wurtzite aluminum nitride (space group No. 186), complex of a calcium atom occupying an aluminum lattice site and a boron atom occupying an aluminum lattice site (CaAl–BAl), charge 0, spin 1/2, about Cs symmetry, nucleus: Al with 4 N at 1.88 to 1.90 Å, 4.59 Å from the atom with the most spin, mean of 2 alike
functional: r2SCAN on HSE06 geometries
remark: the isotropic part lacks core polarization
²⁷Al isotropic hyperfine coupling constant: 3.96 MHz
²⁷Al dipolar hyperfine coupling b (A_∥ = a_iso + 2b): 1.27 MHz

α-alumina (space group No. 167), complex of a zinc atom occupying an aluminum lattice site and a carbon atom occupying an aluminum lattice site (ZnAl–CAl), charge -1, spin 1/2, about C1 symmetry, nucleus: Al with 6 O at 1.76 to 2.22 Å, 3.21 Å from the atom with the most spin
functional: DD-PBE0 on HSE06 geometries
remark: the isotropic part lacks core polarization
²⁷Al isotropic hyperfine coupling constant: 11.4 MHz
²⁷Al dipolar hyperfine coupling b (A_∥ = a_iso + 2b): 1.26 MHz